DFT results

Crystal & Symmetry & Theory & Result \\
\hline
triclinic RbCrAs2O7 & P-1 & r2SCAN+U & magnetic moment per atom 0.00 μB per atom \\
Li2PbThCl8 & P-1 & r2SCAN+rVV10 & c-axis hole effective mass 1.7 m_e; effective mass of holes at 4° to the a-axis 7.2 m_e; hole effective mass at 4° from the normal to the ac plane 8.5 m_e \\
orthorhombic RbMnHfF7 & Cmcm & r2SCAN+U & formation energy from the elements -3.61 eV/atom \\
monoclinic Cs2RbGe2Cl7 & C2/m & r2SCAN+rVV10 & E_above_hull 26 meV atom⁻¹; cohesive energy of the solid 3.33 eV/atom; ρ 3.25 g/cm³ \\
triclinic SrAs2Se4 & P1 & r2SCAN+rVV10 & stiffness coefficient c24 1.0 GPa; stiffness coefficient c25 1.3 GPa; stiffness coefficient c26 0.3 GPa; stiffness coefficient c34 0.2 GPa; stiffness coefficient c35 0.7 GPa; stiffness coefficient c36 0.2 GPa \\
triclinic KCu2HfBr8 & P-1 & hybrid DFT (HSE06) & calculated band gap 0.93 eV \\
triclinic C22H36F8I2N2O2 & P-1 & r2SCAN+rVV10 & magnetic moment per atom 0.00 μB per atom \\
monoclinic Ta2NbSe2S4 & Cm & r2SCAN+rVV10 & bulk/shear modulus ratio 1.68; longitudinal sound velocity 3.65 km/s; v_t 2.10 km/s; Debye velocity 2.34 km/s; Debye temperature 253 K; κ_L,min 0.58 W/(m·K) \\